DFT results

## 4H-SiC [P6_3mc], boron atom occupying a silicon lattice site, substitutional site 2b, coordination number 4 with C ligands, mean bond length at the site 1.89 Å
DD-RSH-CAM results
remark: this charge state isn't settled
nearest-neighbour distance dNN of B (neighbour: C), charge +1: 1.64 angstrom
displacement of B from the lattice site in charge state +1: 0.42 angstrom
nearest-neighbour distance dNN of B (neighbour: C), charge 0: 1.74 angstrom
displacement of B from the lattice site in charge state 0: 0.03 angstrom